DFT results

crystal & symmetry & case & theory & bulk modulus [GPa] \\
\hline
ordered K$_{0.5}$Na$_{0.5}$CuTe$_{0.5}$Se$_{0.5}$ & P3m1 & superlattice with a 1 + 1 repeat & PBEsol & 38 \\
VCrN & P-31m & 2 + 2 superlattice & PET-OMat-S (machine-learned potential) & 257 \\